Calculations on orthorhombic mercury(I) tellurite (Pma2) with r2SCAN+rVV10 (remark: has imaginary modes; without LO-TO splitting) yield a highest phonon wavenumber at q = 0 (without LO–TO splitting) of 723 cm⁻¹. Calculations on rhombohedral Bi3InO6 (R-3) with DFT (r2SCAN) (remark: without LO-TO splitting) yield a highest phonon wavenumber at q = 0 (without LO–TO splitting) of 612 cm⁻¹. Calculations on SrIr2B2 (Fddd) with DFT (r2SCAN) (remark: without LO-TO splitting) yield a highest phonon wavenumber at q = 0 (without LO–TO splitting) of 796 cm⁻¹. With r2SCAN+rVV10, we obtain for wurtz-stannite Ag2CdSnS4 (remark: without LO-TO splitting) a highest phonon wavenumber at q = 0 (without LO–TO splitting) of 352 cm⁻¹. Calculations on Yb(OH)2Cl (P21/m) with r2SCAN+rVV10 (remark: without LO-TO splitting) yield a highest phonon wavenumber at q = 0 (without LO–TO splitting) of 3684 cm⁻¹. With r2SCAN+rVV10, we obtain for triclinic AgC2N2H4S (P-1) (remark: without LO-TO splitting) a highest phonon wavenumber at q = 0 (without LO–TO splitting) of 3476 cm⁻¹. With r2SCAN+U, we obtain for orthorhombic chromium(III) phosphate (Imma) (remark: without LO-TO splitting) a highest phonon wavenumber at q = 0 (without LO–TO splitting) of 1191 cm⁻¹. With r2SCAN+U, we obtain for monoclinic LuWO4 (P2/c) (remark: without LO-TO splitting) a highest phonon wavenumber at q = 0 (without LO–TO splitting) of 822 cm⁻¹.